First-principles data

formula & symmetry & system & functional & remark & calculated energy gap [eV] & experiment \\
\hline
Sn$_{3}$AuCa$_{3}$Ge$_{2}$ & P$\bar{6}$2m, No. 189 & (10$\bar{1}$0)-oriented surface, 19.6 Å thick film & r2SCAN meta-GGA & - & 0.00 & - \\
AlCu$_{2}$Ba & Pmmn, No. 59 & (010)-oriented surface, 6.9 Å thick film & HSE06 hybrid DFT & - & 0.00 & - \\
IrCr$_{5}$ & P4/mmm, No. 123 & - & SOGGA & - & 0.00 & - \\
IrBaO$_{3}$ & P6$_{3}$mc, No. 186 & (10$\bar{1}$0)-oriented surface, 9.9 Å thick film & HISS & doubtful & 0.27 & bulk IrBaO3 (9R, C2/m): optical gap = 0.15 eV (single crystal, approximate, gap opening below the 180 K magnetic transition) \\
LaYAgZn & P4mm & (110) surface, 5.1 Å film & HSE06 hybrid DFT & - & 0.00 & - \\
Na$_{2}$KCsTe$_{2}$ & P$\bar{3}$m1, No. 164 & (10$\bar{1}$0)-oriented surface, 4.6 Å thick film & HSE12 & - & 1.79 & - \\
CuIn2AsTe2 & I-4m2 & (100) surface, 8.7 Å film & r2SCAN meta-GGA & - & 0.34 & - \\
ZnAu$_{4}$ & R$\bar{3}$m, No. 166 & (10$\bar{1}$1)-oriented surface, 10.0 Å thick film & HISS & - & 0.00 & - \\
Sn$_{3}$Co$_{4}$Mn$_{4}$Ti$_{4}$Ge & P$\bar{4}$3m, No. 215 & - & HSE06 hybrid DFT & - & 1.02 & - \\
Cd$_{3}$Mg$_{2}$S$_{3}$Se$_{2}$ & R3m, No. 160 & (11$\bar{2}$0)-oriented surface, 6.2 Å thick film & HSE06 hybrid DFT & - & 2.87 & - \\
MnHf$_{6}$AsP & P$\bar{6}$, No. 174 & - & DFT (PBEsol) & - & 0.00 & - \\
Zr3Fe2Cu & P4/mmm & (110) surface, 6.6 Å film & DFT (PBEsol) & - & 0.00 & - \\
Ca2SnO4 & Pbam & (100) surface, 11.5 Å film & HSE06 hybrid DFT & - & 3.08 & bulk Ca2SnO4 (Pbam): band gap = 5.05 eV \\
MgK$_{2}$GeS$_{4}$ & C2, No. 5 & (100)-oriented surface, 7.1 Å thick film & GW (G₀W₀@PBE) & - & 5.14 & - \\
EuGa & C2/m & (001) surface, 15.7 Å film & HSE06 hybrid DFT & - & 0.00 & - \\
SrLiP & Pnma, No. 62 & - & GW (G₀W₀@HSE06) & - & 2.30 & - \\
InAl$_{5}$Ga$_{4}$P$_{4}$Sb$_{6}$ & Cm, No. 8 & - & GW (G₀W₀@r2SCAN) & - & 0.76 & - \\
InMgSr$_{4}$Ba$_{2}$ & P4mm, No. 99 & - & v2-sregTM & - & 0.00 & - \\
Zr2NiAsP & P63/mmc & (11-20) surface, 5.7 Å film & HSE06 hybrid DFT & - & 0.00 & - \\
Pd$_{3}$La$_{3}$Ge & - & (010) film, thickness t ≈ 9 Å (ordered-cell indices), Sc substitution at the outermost La sites & DFT (PBEsol) & - & 0.00 & - \\
Al$_{2}$In$_{3}$P$_{4}$As & Imm2, No. 44 & (010)-oriented surface, 6.1 Å thick film & DFT (PBEsol) & - & 0.20 & - \\
Ga$_{3}$FeLa$_{3}$Ge$_{2}$ & P$\bar{6}$2m, No. 189 & - & HSE03 & - & 0.00 & - \\
V$_{5}$Se$_{3}$S & Cm, No. 8 & - & HISS & - & 0.00 & - \\
CuAgLa & C2/m, No. 12 & (001)-oriented surface, 11.5 Å thick film & HSEsol & - & 0.00 & - \\